Computed values

- bare RuAl(110), Ru atom (bonded to 6 C, and to 2 Al and 2 Ru of the surface) of intact adsorbed (2,4-dimethylpentadienyl)(ethylcyclopentadienyl)ruthenium, coverage 1.00 per nm²: RPBE ΔSCF on r2SCAN+rVV10 geometries (remark: its lab check passed, but had no case like this; partly dissociated, with a bond stretched by over 18%; less sure for a transition metal in a compound) Ru 3d5/2 binding energy shift relative to the substrate peak 0.86 eV